Calculated properties

Task: estimate the PBEsol ΔSCF on r2SCAN+rVV10 geometries result for an N atom (in a molecule with no bond to the surface; bonded to 2 N; accepting an H bond from O) of intact adsorbed benzotriazole on amorphous SiO<sub>2</sub> with 4.1 OH groups/nm² (at a coverage of 0.69/nm²) (remark: not checked against measurements; one small patch, and a learned potential made the glass; the surface is metastable, as it has a lower form).
Answer: core-level N 1s binding-energy shift (relative to N bonded to 2 N in gaseous benzotriazole) 0.17 eV